crystal & space group & case & method & remark & result \\
\hline
Ta5Nb4Cd3P6S6 & P-62m & (0001) surface & r²SCAN & - & surface formation energy 0.34 J/m^2 \\
Ti-Ta-Mo compound TiTaMo & I4mm, No. 107 & - & r²SCAN & - & volume per atom 16.7 A^3/atom \\
Bi$_3$SbO$_8$ & P-1, No. 2 & - & the study of doping limits (r²SCAN, against HSE06's band edges) & - & p-type Fermi level limit above E$_v$ 0.74 eV; n-type Fermi-level pinning position below the conduction band edge 0.20 eV \\
Na2Ti9N12 & C2/m & - & r²SCAN & - & volume per atom 10.8 A^3/atom \\
Co8Pt16BP3 & Pmm2 & - & r²SCAN & - & ΔH$_f$ -0.18 eV/atom \\
CsTa8Ru4S2 & Cmcm & - & r²SCAN+rVV10 & - & exfoliation energy (E$_{exf}$) 19.7 meV Å⁻² \\
cupric telluride & P4/nmm, No. 129 & - & RPBE & on (001) & PZC (RPBE) 0.17 V; RPBE electric double-layer capacitance 13.4 μF/cm² \\
CoAl$_7$O$_{12}$ (cobalt aluminum oxide) & R-3, No. 148 & (10-11) surface, spin-restricted & r²SCAN & - & VBM depth below vacuum 5.82 eV \\
Ni-Pt-Zn compound NiPt$_3$Zn$_4$ & I4/mmm, No. 139 & - & r²SCAN & - & shear modulus G 68 GPa; modulus of elasticity 183 GPa \\
Ta-Ni-Pd-Au compound TaNiPd$_4$Au$_4$ & Cmmm, No. 65 & - & PBEsol & - & bulk modulus K 197 GPa \\
Mn-Ir-Ga compound Mn$_2$Ir$_3$Ga$_2$ & Immm, No. 71 & - & r²SCAN & - & ΔH$_f$ -0.43 eV/atom \\
perovskite LaZrO$_2$N & - & - & r²SCAN & - & D$_{calc}$ 6.51 g/cm3; ΔE vs. competing phases 19 meV atom⁻¹; cohesive energy of the solid 7.06 eV/atom \\